Simulation summary

Mg3Cd5Se16 (space group R-3) (temperature: 600, bands: hse06, doping: 19) was studied in Boltzmann transport at a constant relaxation time (r²SCAN's bands fitted to HSE06's, with spin-orbit coupling), where its S (p = 10¹⁹ cm⁻³, T = 600 K, constant τ) equals 455 uV/K, its conductivity mass of holes (p = 10¹⁹ cm⁻³, T = 600 K) equals 0.62 m0, its p-type complexity factor Nv*K* at 600 K and p = 10¹⁹ cm⁻³ equals 4.7, its p-type power factor maximised over carrier concentration at 600 K for a 10 fs scattering time equals 38.3 μW/(cm K²), its maximum p-type power factor along the best axis at 600 K (τ = 10 fs) equals 38.5 μW/(cm K²) and its p-type PF_best/PF_worst at 600 K and the optimal doping for the best axis equals 1.0.
Within Boltzmann transport at a constant relaxation time (r²SCAN's bands fitted to HSE06's, with spin-orbit coupling), tetragonal tin monosulfide (SnS) (space group P41212, #92) (temperature: 600, bands: hse06, doping: 19) is found to have a S (p = 10¹⁹ cm⁻³, T = 600 K, constant τ) of 407 uV/K, a conductivity mass of holes (p = 10¹⁹ cm⁻³, T = 600 K) of 0.55 m0, a p-type complexity factor Nv*K* at 600 K and p = 10¹⁹ cm⁻³ of 3.1, a p-type power factor maximised over carrier concentration at 600 K for a 10 fs scattering time of 25.2 μW/(cm K²), a maximum p-type power factor along the best axis at 600 K (τ = 10 fs) of 32.5 μW/(cm K²) and a p-type PF_best/PF_worst at 600 K and the optimal doping for the best axis of 3.0.